[transition-state theory on r2SCAN+rVV10] LaAlO3 (amorphous), reaction Al-O + H2 → Al-H + H-O of one molecule with one Al-O bond, at a representative 1.81 Å Al–O bond, with the attacked Al coordinated by 5 O, and the leaving O by 2 Al and 1 La at 114° and 125° to that bond (remark: not checked against measurements; a learned potential made the glass; other bonds change too; the search is unsure in glasses with a metal; the attacked bond doesn't fully break; no tunnelling or back reaction): decadic logarithm of the rate in s⁻¹, normalised per bond, with the dissolved molecules in equilibrium with 1 bar of gas at 400 °C = -12.6, decadic logarithm of the rate in s⁻¹, normalised per bond, with the dissolved molecules in equilibrium with 1 bar of gas at 900 °C = -4.5
[r2SCAN+rVV10] TiN(111), with a full layer of NH in the places of the next N, C atom (bonded to H, O and 2 C) of intact adsorbed AlMe2(OiPr), coverage 1.08 per nm² (remark: an idealized termination): C–H bond length = 1.10 Å, C–O bond length = 1.41 Å, carbon–carbon bond length = 1.52 Å, height h above the top non-H atom of the adsorbate-free slab = 3.6 Å
[HSE06 on r2SCAN geometries] In-Ga-Zn oxide (amorphous, 1:2:1 metal atomic ratio), Zn atom (neighbours O at 2.05, 2.05, 2.06 and 2.37 Å; H at 1.68 Å; nearest metal Ga at 2.92 Å; 1.68 Å from the defect) at an O vacancy holding one H (charge 0; as H on metal; the missing O was bonded to 1 In, 1 Ga and 1 Zn; nearest metals Ga at 1.8 Å, Zn at 2.2 Å, In at 2.5 Å, Zn at 3.2 Å and Ga at 3.2 Å) (remark: a learned potential made the glass; this form is never the stable one in HSE06): spin-up minus spin-down s-electron count in the atomic PAW sphere = 0.009 electrons, p component of the local spin magnetization in the PAW sphere = 0.007 electrons, d-orbital spin population in the atom's PAW sphere = 0.001 electrons
[HSE06 on r2SCAN geometries] amorphous Ga-Zn oxide (Ga:Zn = 2:1), O atom (bonded to 2 Ga and 1 Zn at 1.83 to 2.01 Å), defect-free, quenched sample 5 (remark: such values missed their lab check; a learned potential made the glass): ¹⁷O quadrupolar coupling constant C_Q = 5.35 MHz
[ωB97M-V/C-PCM//B3LYP-D4] Si–N bond cleavage in Si(CH3)3-NHSiH3 (a cluster model of SiCN) by H3PO4 together with H3O⁺ in aqueous solution, 3 extra explicit H2O, [preassociated etchant] = 1 M, direct route, no adduct (remark: this method missed its lab check; ωB97M-V's Si-N barriers are far below those from measured etch rates): Δ‡G at 25 °C (greatest increase from the reactants or any preceding local minimum) = 28.9 kJ mol⁻¹, log10 of the pseudo-first-order Eyring rate constant per bond in s⁻¹ at 25 °C and 1 mol/L preassociated etchant = 7.7
[PBEsol on HSE06 geometries] α-Al2O3 (R-3c), (Mg_Al–Zn_Al) defect complex, charge -1, spin 1/2, about C1 symmetry, nucleus: Zn with 6 O at 1.92 to 2.13 Å, part of the defect, 2.08 Å from the atom with the most spin (remark: HSE06, which gave the structure, may spread the hole too far; the isotropic part lacks core polarization): isotropic part of the zinc-67 hyperfine coupling = -27.2 MHz, ⁶⁷Zn dipolar hyperfine coupling T (A∥ = a_iso + 2T) = 15.5 MHz
[optB88-vdW on rev-vdW-DF2 geometries] unmodified gold (111), ordered monolayer of the phosphonic acid C2H7O3P (R-PO(OH)2 → RPO3H* + ½ H2, R = ethyl), grafting density 3.43 molecules/nm², 1 per simulation cell (remark: not checked against measurements; noisy by about 0.05 eV; without the herringbone reconstruction): surface work function prior to functionalisation = 5.47 eV
[r2SCAN + T-matrix and Boltzmann transport] 3C-SiC (F-43m), Na on C's site, charge +2, 1 unpaired electron, Na relaxed off the site, no free-carrier scattering, 1e20 defects/cm³ (remark: this method missed its lab check on dopants that give free carriers; leaves out scattering by the defect's spin or reorientation; rough, as an atom is too loosely held to be harmonic): κ_L (300 K, defect mass perturbation only) = 462 W m-1 K-1
[LDA] tetragonal (P42/nmc) Hf0.5Zr0.5O2 with La on 6.25% of the cation sites and Ta on 6.25% of the cation sites, clamped to the polar phase's (001) plane at +2% biaxial strain, in its own lowest orientation, one quasi-random Hf14Zr14La2Ta2O64 cell (remark: not checked against measurements; the tetragonal cell is distorted, and is tetragonal only on average): pseudocubic short-axis length = 5.110 Å, intermediate pseudocubic lattice constant = 5.135 Å, max(a_pc, b_pc, c_pc) = 5.320 Å
[binary-encounter-Bethe (BEB) theory on Hartree-Fock orbitals with an ωB97M-V threshold] gaseous BiCl3, name: bismuth trichloride (remark: this method missed its lab check): maximum total electron ionization cross section σ_max = 13.3 Å²
[r²SCAN] β-phase Ga2O3 (C2/m) at a doping level of 1.6×10²¹ cm⁻³ (P substituting for 4.17% of the Ga atoms), neutral dopants periodically arranged on C_s sites with 4-fold oxygen coordination, undoped lattice constants from r2SCAN, SOC omitted (remark: not checked against measurements; another form is close in energy, and other methods may prefer it): zone-folding-corrected conduction-band group velocity relative to the undoped band's, at the Fermi level that one electron per dopant would give = 0.95, spectral weight retained by the unfolded CB at the energy that one electron per dopant would fill it to = 77 %, P character of the conduction band at the Fermi level corresponding to one electron per dopant = 3.1 %, percentage contribution of the replaced atom to the undoped conduction band, at the level it would fill to if each dopant gave one electron = 2.0 %
[GGA-PBEsol] cubic diamond (C), La_C, charge-neutral, 1 unpaired spin (remark: rough, as its electronic state depends on the k-points): d(La–C) to the closest C atom = 1.97 Å, d(La–C) for the 2nd–4th nearest C atoms = 2.05 Å